crystal	case	method	remark	Bader charge on Ru in the ground state [e]	Bader charge of Ru with the core hole (hole charge included) [e]
adsorbate-free Ru (0001) facet	surface Ru atom (bonded to H and 9 Ru, and to C of the adsorbate; level with the adsorbate-free surface's top heavy atom) beside intact adsorbed MeCHO, areal coverage of 0.99 per square nanometer	r²SCAN on r²SCAN+rVV10 geometries	at best metastable, as a reacted form is lower	0.03	-0.25
bare RuAl(110)	surface Ru atom (bonded to 6 Al and 4 Ru, and to O of the adsorbate; level with the adsorbate-free surface's top heavy atom) beside intact adsorbed EtCOOH, coverage 1.00 per nm²	r²SCAN on r²SCAN+rVV10 geometries	-	-1.53	-1.40